Within DD-RSH-CAM, a Hg atom occupying an Al lattice site in Sr<sub>2</sub>AlNbO<sub>6</sub> (space group Fm-3m) (1 in 4) (remark: doubtful) is found to have a calculated largest eigenvalue gap in the neighborhood of the Fermi level of 2.889 eV, a total magnetic moment per cell of 1 Bohr magnetons and a maximum spin magnetic moment on a single atom of 0.263 Bohr magnetons.